DFT results

When wurtzite-type Al0.75Sc0.25N containing Hf at 6.25% of cation sites and charge-balancing cation vacancies at 2.08% of cation sites (film orientation (0001), -1% biaxial strain, single quasi-random Al32Sc12Hf3N48 supercell, mono-domain) is calculated with r2SCAN+rVV10 (remark: this method missed its lab check), the piezoelectric constant d33,f of a clamped film (along its normal) is 10.81 pm/V.

We ran RPBE ΔSCF on r2SCAN+rVV10 geometries on a surface Ru atom (bonded to H and 9 Ru; level with the adsorbate-free surface's top heavy atom; one of 2 alike) beside the adsorbed product of the step C5H5* → C5H4* + H* (earlier: Cp is adsorbed alone) on clean Ru(0001) (adsorbed at an areal density of 0.99/nm²) (remark: its lab check passed, but had no case like this; the product may have lower forms) and found that its core-level Ru 3d5/2 binding energy (from the Fermi level, calibrated to one measured line) is 279.70 eV and its core-level Ru 3d5/2 binding-energy shift (relative to the substrate's own line) is -0.29 eV.

We ran harmonic transition-state theory on optB88-vdW//rev-vdW-DF2 on the reaction CO* → C* + O* on Pt(111) (remark: the same calculation in rev-vdW-DF2 missed its lab check on barriers) and found that its log10 of the forward rate constant in s⁻¹ (200 °C) is -25.8, its log10 of the forward rate constant in s⁻¹ (300 °C) is -19.1, its log10 of the forward rate constant in s⁻¹ (400 °C) is -14.5, its log10 of the backward rate constant in s⁻¹ (300 °C, per site at unit coverages) is -2.5 and its log10 of the reaction probability per collision from the gas (300 °C) is -19.8.

When an O atom (in O4Ru; bonded to Ru, and to C of the surface) of reacted RuO4 (turned into CH3O4Ru (with CH3 from the slab, on Si)) on silylated SiO2 (α-cristobalite, (101) face) with 2.4 –OSi(CH₃)₃ and 2.4 residual OH per nm² (adsorbed at an areal density of 0.61/nm²) is calculated with r2SCAN on r2SCAN+rVV10 geometries (remark: one of several forms of this termination; other products may be lower), the Bader charge of O (ground state) is -0.86 e.

We ran HISS on interstitial F in amorphous In-Ga-Zn oxide (In:Ga:Zn = 3:1:1) (at a site where it rests at charge -1 as a fluoride ion, with F bonded to In at 2.15 Å, In at 2.27 Å, Fermi level at the conduction band minimum, against ½F2) (remark: a learned potential made the glass; not checked against measurements; one site in one model) and found that its formation energy (charge -1) is -3.78 eV.

When Mg at a substitutional site (MgSi) in silicon (Si) (defect charge +1, electron spin 3/2, local symmetry close to T_d) is calculated with HSE06 hybrid DFT (remark: such values missed their lab check; not corrected for spin contamination; values under 150 MHz may be the supercell's), the zero-field splitting D (spin-spin part only) is 0.00 MHz and the size of the zero-field splitting E (spin-spin part only) is 0.00 MHz.

We ran r2SCAN meta-GGA on a vanadium dopant on a Hf site in m-hafnium oxide (total spin moment of 1 μB in the +2 charge state and 0 μB in the +1 charge state) (remark: the same atoms are lower as another defect; one charge would lose its carrier to a band) and found that its mass-weighted displacement ΔQ between the charge states (+2/+1) is 3.16 amu^½ Å and its largest displacement of an atom between the charge states (+2/+1) is 0.31 Å.

When the homogeneous gas-phase protolytic reaction between Ni(CH2CHCH2)2 and N2H4 producing Ni(CH2CHCH2)(NH2NH) and CH3CHCH2 is calculated with transition-state theory with Eckart tunneling on r2SCAN-D4//ωB97X-D3(BJ) (remark: the same calculation in ωB97M-V missed its lab check on rates), the log10 of the rate constant in cm³ molecule⁻¹ s⁻¹ (100 °C, high-pressure limit) is -19.7, the log10 of the rate constant in cm³ molecule⁻¹ s⁻¹ (200 °C, high-pressure limit) is -18.5, the log10 of the rate constant in cm³ molecule⁻¹ s⁻¹ (300 °C, high-pressure limit) is -17.7 and the log10 of the rate constant in cm³ molecule⁻¹ s⁻¹ (400 °C, high-pressure limit) is -17.1.

We ran CCSD(T)//ωB97X-D3(BJ) on the polar dissociation of an isolated RuH2 molecule to RuH⁺ and H⁻ by electron impact (remark: not checked against measurements; a ground state's spin is unsure) and found that its thermochemical threshold energy at 0 K is 10.05 eV.

When gaseous [Mo(NEtMe)4]2 is calculated with ωB97M-V//PBE0-D3(BJ), the ground-state spin multiplicity is 1.

We ran r2SCAN meta-GGA on an O atom (bonded to 2 In and 1 Zn; 3.77 Å from the defect) at interstitial H (charge +1; as a hydroxyl; nearest metals Zn at 2.2 Å, In at 2.5 Å, In at 2.6 Å, Ga at 2.6 Å and In at 2.7 Å) in InGaZnO4 in the amorphous phase (remark: not checked against measurements; a learned potential made the glass; without the cell's charged background, about 0.2 eV higher per unit of positive charge; with the core hole its sign may differ) and found that its initial-state O 1s binding-energy shift (relative to its element's mean in the defect-free film) is -0.41 eV and its initial-state O 1s binding-energy shift (relative to the same atom without the defect) is 0.10 eV.

We ran ωB97M-V//r2SCAN+rVV10 on the reaction [C4H9O3P]H* + Ru(EtCp)2 → [C4H9O3P]Ru(EtCp)* + EtCpH (Ru(EtCp)2 = bis(ethylcyclopentadienyl)ruthenium) at a full inhibitor layer of butylphosphonic acid (bound by BuPO3H2 + OH* → PC4H10O3* + H2O; 5.4 per nm²) on a-Al2O3 with a surface OH coverage of 7.2 per nm² (slab cell with a surface area of 1.11 nm²) (remark: not checked against measurements; one patch of a glass that a learned potential made; the reference layer relaxed to a lower form; the slab has a lower form) and found that its reaction energy (from the separated reactants to the adsorbed products) is 2.27 eV.

When a Ge dopant on a N site (GeN) in beta-silicon nitride [P63/m] (charge +2, spin 1/2, on the N site with 3 Si at a mean 1.73 Å, about C1 symmetry, nucleus: N with 3 Si at 1.70 to 1.75 Å, 2.83 Å from the atom with the most spin) is calculated with DD-PBE0 on HSE06 geometries (remark: this charge is never the stable one), the isotropic ¹⁴N hyperfine coupling a is 15.4 MHz, the axial ¹⁴N hyperfine coupling b (A∥ = a + 2b) is 5.64 MHz, the quadrupole coupling eQVzz/h of ¹⁴N is -1.81 MHz and the net spin on the atom (in its Voronoi cell) is 0.101 electrons.

We ran r2SCAN + a Boltzmann size-effect model on hafnium lead carbide MAX phase (monocrystalline with (10-11) top facet, current flow in the plane of that facet and normal to [-12-10], zero surface specularity) (remark: not checked against measurements; its bulk resistivity comes from a calculation that missed its lab check) and found that its thin-film resistivity at 295 K (5 nm thick) is 90.6 μΩ cm, its thin-film resistivity at 295 K (10 nm thick) is 71.0 μΩ cm and its thin-film resistivity at 295 K (20 nm thick) is 60.6 μΩ cm.

We ran ωB97M-V/C-PCM//B3LYP-D4 on Si-Si bond oxidation by H2O2 in water (silicon cluster model SiH2(SiH3)-SiH3) (3 extra explicit H2O, [etchant] = 1 M, multistep oxidation pathway) (remark: this method missed its lab check) and found that its Gibbs energy of the reactant complex relative to the separated reactants (25 °C) is 38.6 kJ/mol, its Gibbs energy of the first transition state relative to the separated reactants (Si-O forms and 2 H transfers, 25 °C) is 118.4 kJ/mol, its Gibbs energy of the intermediate relative to the separated reactants (with the bond whole, 25 °C) is 121.7 kJ/mol, its Gibbs energy of the second transition state relative to the separated reactants (Si-O forms, Si-Si breaks, O-O breaks and H transfer, 25 °C) is 144.3 kJ/mol and its Gibbs energy of the product complex relative to the separated reactants (25 °C) is -459.4 kJ/mol.

We ran r2SCAN on HSE06 geometries on a pair made of a C dopant on a Si site and a Si vacancy (CSi–VSi) in zinc-blende SiGe (an ordered alloy, charge -1, spin 1/2, about Cs symmetry, nucleus: Si with 4 Ge at 2.40 to 2.41 Å, 2.41 Å from the atom with the most spin, mean of 2 alike) (remark: the ground state is unsure; may be spin-contaminated; the isotropic part lacks core polarization) and found that its isotropic ²⁹Si hyperfine coupling a is -24.3 MHz and its axial ²⁹Si hyperfine coupling b (A∥ = a + 2b) is -5.80 MHz.

When the gas-phase reaction SbH2(tBu) → SbH2 + tBu is calculated with a collision-limit estimate on ωB97M(2)//PBE0-D3(BJ) (remark: not checked against measurements), the log10 of an upper bound on the high-pressure rate constant in s⁻¹ (200 °C) is -4.5, the log10 of an upper bound on the high-pressure rate constant in s⁻¹ (300 °C) is -0.4 and the log10 of an upper bound on the high-pressure rate constant in s⁻¹ (400 °C) is 2.4.

When Na2HgPb [Cmcm] (r²SCAN geometry, cell setting with c < b < a) is calculated with r2SCAN + spin-orbit coupling + Boltzmann transport with a constant mean free path (remark: the same calculation in r2SCAN missed its lab check; a component's sign depends on the scattering that is assumed; so anisotropic that a polycrystal's value can lie far from the mean), the ordinary weak-field Hall coefficient at 295 K (negative if electron-like) (field along a) is 21.5 ×10⁻¹⁰ m³/C, the ordinary weak-field Hall coefficient at 295 K (negative if electron-like) (field along b) is 45.3 ×10⁻¹⁰ m³/C, the ordinary weak-field Hall coefficient at 295 K (negative if electron-like) (field along c) is 124 ×10⁻¹⁰ m³/C and the ordinary weak-field Hall coefficient at 295 K (negative if electron-like) (averaged over directions) is 63.7 ×10⁻¹⁰ m³/C.

When the reaction CH2N* → HCN* + H* on W(110) is calculated with optB88-vdW//rev-vdW-DF2 (remark: not checked against measurements), the reaction energy (each species adsorbed separately) is -0.72 eV.

When an ordered monolayer of the carboxylic acid C9H18O2 (R-COOH → RCOO* + ½ H2, R = octyl) on clean Ta(110) (coverage 3.72 molecules nm⁻², 2 per surface cell) is calculated with optB88-vdW on rev-vdW-DF2 geometries (remark: this kind of calculation missed its lab check; such changes were mostly too negative; noisy by about 0.05 eV; a carboxylate has bent over, and binds through its carbon too), the change in work function on coating is -1.29 eV.

When defect-free O site near the all-amorphous interface of HfO2 on InGaZnO4 (2.8 Å into the amorphous InGaZnO4 from interface 2, total charge +1, reaction: O-H → H on another O, sought towards the channel's middle) is calculated with r2SCAN meta-GGA (remark: one path at one site in one model; only H's modes are counted; not checked against measurements), the zero-point correction to the forward barrier (with hydrogen) is -0.138 eV, the zero-point correction to the forward barrier (with deuterium) is -0.097 eV, the zero-point correction to the reverse barrier (with hydrogen) is -0.137 eV, the zero-point correction to the reverse barrier (with deuterium) is -0.097 eV, the zero-point correction to the reaction energy (with hydrogen) is -0.001 eV and the zero-point correction to the reaction energy (with deuterium) is 0.000 eV.

We ran ωB97X-D3(BJ) on the transition state of the gas-phase protolysis Rh(cod)Cp + HI → Rh(cod)I + CpH (singlet path; cod: 1,5-cyclooctadiene) and found that its H-C distance (forming bond) is 1.37 Å and its H-C Mayer bond order (forming bond) is 0.43.

We ran harmonic transition-state theory on r2SCAN+rVV10//rev-vdW-DF2 on the reaction Cu(iPr-amd)* → Cu(CH3CH(CH2)NC(CH3)NCH(CH3)CH3)* + H* on Al-terminated θ-CuAl2(001) precovered with 3.8 CH3 per nm² (1.83 nm² cell, iPr-amd: N,N'-diisopropylacetamidinate) (remark: the same calculation in rev-vdW-DF2 missed its lab check on clean surfaces' barriers; the surface itself rearranges; the search may have missed a lower arrangement of the layer; may be too fast, as any rise to the separated fragments isn't counted) and found that its log10 of the reaction probability per collision from the gas (300 °C, if the layer doesn't block it) is 0.0.

We ran LDA on PBEsol geometries on randomly located silicon vacancy defects (V_Si) in molybdenum disilicide (MoSi2) [I4/mmm] (18% of Si sites, equivalent to 12.2 per 100 total lattice sites) (remark: the lattice partly rebuilt itself on relaxing; a cell changed shape, which a film might not allow; not fully relaxed) and found that its density of states at the Fermi level is 0.50 states/(eV atom).

We ran CCSD(T)//ωB97X-D3(BJ) on the gas-phase reaction e + Si(CF3)F → Si(CF3) + F⁺ + 2e (remark: not checked against measurements) and found that its thermochemical threshold energy at 0 K is 23.58 eV.

We ran r2SCAN meta-GGA on the MnP-type NiSi(010) / CsCl-type NiAl(110) junction (stack given from the bottom upwards, 3:8 matched surface cells, coherency strain up to 2.8%, azimuthal misorientation 6° between successive crystals' close-packed rows) (remark: an idealized interface; a lower structure may exist) and found that its interlayer spacing (between the lower NiSi and the upper NiAl) is 2.07 Å, its shortest Si-Al distance (between the lower NiSi and the upper NiAl) is 2.51 Å, its shortest Si-Ni distance (between the lower NiSi and the upper NiAl) is 2.25 Å, its shortest Ni-Al distance (between the lower NiSi and the upper NiAl) is 2.35 Å and its shortest Ni-Ni distance (between the lower NiSi and the upper NiAl) is 2.52 Å.

We ran HSE06 on r2SCAN+rVV10 geometries on Pca2₁ ZrO2 ((001) thin film, +3% epitaxial strain, lowest unconstrained path found for ferroelectric switching of 32 f.u.) and found that its calculated band gap (at the transition state) is 5.61 eV.

We ran ωB97X-D3(BJ) on gaseous Ge(SH)3⁻ (singlet, anion of: tris(sulfanyl)germanium) and found that its Hirshfeld charge on the Ge atom is -0.05 e and its Hirshfeld charge on each sulfanyl ligand is -0.31 e.

We ran ωB97M-V//ωB97X-D3(BJ) on gaseous Mo(CO)(N2)⁻ (anion of: carbonyl(dinitrogen)molybdenum) (remark: a ground state's spin is unsure; spin-contaminated) and found that its ground-state spin multiplicity is 4.

When H2 on the (111) face of fluorinated bixbyite In2O3 with 10.1 F/nm² (non-dissociative adsorption, θ = 0.56 nm⁻²) is calculated with r2SCAN+rVV10 (remark: one of several forms of this termination), the net Bader charge on the adsorbate is 0.03 e and the vacuum level shift on adsorption is -0.08 eV.

When the aqueous cleavage of the Si-N bond of Si(NHSiH3)F2-NHSiH3 (a cluster model of silicon nitride) by OH⁻ (3 further explicit waters, etchant at 1 mol/L, an alternative to the lowest path found, associative path) is calculated with PBE0-D3(BJ)/SMD//B3LYP-D4 (remark: this method missed its lab check; ωB97M-V's Si-N barriers are far below those from measured etch rates), the Gibbs energy barrier at 25 °C (largest rise from the reactants or any minimum reached first) is 50.0 kJ/mol.

We ran r2SCAN meta-GGA on Y on Ge's site in diamond-cubic Ge [Fd-3m] (at the measured lattice, charge +1) and found that its Bader charge of Ge (mean over 3 atoms 2.5 Å from the defect's centre) is -0.31 e, its Bader charge of Ge (one atom 2.8 Å from the defect's centre) is 0.02 e, its Bader charge of Ge (mean over 3 atoms 3.4 Å from the defect's centre) is -0.19 e, its Bader charge of Ge (mean over 3 atoms 4.0 Å from the defect's centre) is -0.08 e, its Bader charge of Ge (mean over 2 atoms 4.2 Å from the defect's centre) is 0.00 e and its Bader charge of Ge (mean over 3 atoms 4.5 Å from the defect's centre) is 0.00 e.